{"compound": "FeI4Ni", "system": "tellurium dopant on an iodine site (next to 3 Ni) in a sheet, Te doping level: 6.25%", "method": "PBE", "theoretical electronic gap between occupied and empty levels [eV]": 0.000}
{"compound": "rutile MgF2", "space_group": "P42/mnm", "system": "neutral H interstitial, 24-atom cell", "method": "HSEsol", "theoretical electronic gap between occupied and empty levels [eV]": 3.982, "total magnetization of the cell [μ_B]": 1, "maximum spin magnetic moment on a single atom [μ_B]": 0.364}